With r2SCAN, we obtain for monoclinic AgPd3Si4Zn2 [C2, No. 5] an average bond length from Pd to its 9 closest atoms of 2.619 angstrom and an average bond length from Ag to its 9 closest atoms of 2.685 angstrom.

With r2SCAN, we obtain for monoclinic Ag3PdSi4Zn2 [C2, No. 5] an average bond length from Pd to its 9 closest atoms of 2.626 angstrom and an average bond length from Ag to its 9 closest atoms of 2.718 angstrom.